Simulation summary

1. ZnAl$_2$SiN$_4$ (#121), temperature: 300: r2SCAN r2SCAN BTE lattice thermal conductivity along c at 300 K 72.23 W/m-K
2. Cs$_3$Bi$_2$V$_3$O$_{12}$ (#9), temperature: 300: r2SCAN r2SCAN BTE lattice thermal conductivity along c at 300 K 0.80 W/m-K
3. BaZrTeO6 (P312), temperature: 300: r2SCAN r2SCAN BTE lattice thermal conductivity along c at 300 K 2.80 W/m-K
4. Pb$_4$Sn$_2$TaSbO$_{13}$ (#4), temperature: 300: r2SCAN r2SCAN BTE lattice thermal conductivity along c at 300 K 1.02 W/m-K
5. Sc10O6Se9 (C2/m), temperature: 300: r²SCAN+rVV10 r2SCAN BTE lattice thermal conductivity along c at 300 K 4.62 W/m-K
6. K2CdZnP2 (Pmma), temperature: 300: r²SCAN+rVV10 r2SCAN BTE lattice thermal conductivity along c at 300 K 3.14 W/m-K
7. sulvanite (Cu$_3$VS$_4$), temperature: 300: r2SCAN r2SCAN BTE lattice thermal conductivity along c at 300 K 8.72 W/m-K
8. TiPtSi (#216), temperature: 300: r2SCAN r2SCAN BTE lattice thermal conductivity along c at 300 K 28.94 W/m-K, κ$_L$(isotopically pure)/κ$_L$(natural) − 1 (r2SCAN, 300 K) 4.8 %
9. spinel MgGa2O4 (Fd-3m), temperature: 300: r2SCAN r2SCAN BTE lattice thermal conductivity along c at 300 K 22.45 W/m-K, κ$_L$(isotopically pure)/κ$_L$(natural) − 1 (r2SCAN, 300 K) 1.1 % [measured: thermal conductivity 16.26 W/(m K) (spinel, single crystal, 298 K)]
10. Sr$_3$LaBi$_3$ (#198), temperature: 300: r²SCAN+rVV10 r2SCAN BTE lattice thermal conductivity along c at 300 K 1.15 W/m-K
11. lutetium oxyselenide (#164), temperature: 300: r²SCAN+rVV10 r2SCAN BTE lattice thermal conductivity along c at 300 K 11.38 W/m-K
12. NaGa$_3$N$_3$H (#156), temperature: 300: r2SCAN r2SCAN BTE lattice thermal conductivity along c at 300 K 2.82 W/m-K
13. Be$_3$SiAs$_2$Po$_2$ (#115), temperature: 300: r²SCAN+rVV10 r2SCAN BTE lattice thermal conductivity along c at 300 K 20.94 W/m-K
14. CdSb$_2$I$_2$ (#166), temperature: 300: r²SCAN+D4 r2SCAN BTE lattice thermal conductivity along c at 300 K 0.30 W/m-K
15. CsGeTe2 (P21/c), temperature: 300: r²SCAN+rVV10 r2SCAN BTE lattice thermal conductivity along c at 300 K 0.59 W/m-K
16. CeHf$_7$O$_{16}$ (#5), temperature: 300: r2SCAN r2SCAN BTE lattice thermal conductivity along c at 300 K 7.00 W/m-K